Simulation summary

| crystal | case | theory | remark | result |
|---|---|---|---|---|
| gaseous NbBr4 | name: niobium tetrabromide | binary-encounter-Bethe (BEB) theory on G0W0 levels//ωB97X-D3(BJ) | not checked against measurements | Maxwellian electron-impact ionization rate coefficient at Te = 2 eV 7.7e-16 m³/s; Maxwellian electron-impact ionization rate coefficient at Te = 3 eV 6.1e-15 m³/s; Maxwellian electron-impact ionization rate coefficient at Te = 5 eV 3.7e-14 m³/s; Maxwellian electron-impact ionization rate coefficient at Te = 10 eV 1.8e-13 m³/s |
| Al(CH3)2Cl* dissociation to Al(CH3)2* and Cl* on the Al/Ni-terminated NiAl(110) surface with 22.4 preadsorbed Ni atoms per nm² | cell cross-section 0.94 nm^2 | harmonic transition-state theory on r²SCAN+rVV10//rev-vdW-DF2 | the same calculation in rev-vdW-DF2 missed its lab check on clean surfaces' barriers; the surface itself rearranges; may include the slab's own magnetism; the layer rearranges into a higher form than its reference, and a lower one may exist | base-10 logarithm of the reactive sticking coefficient at 300 °C 0.0 |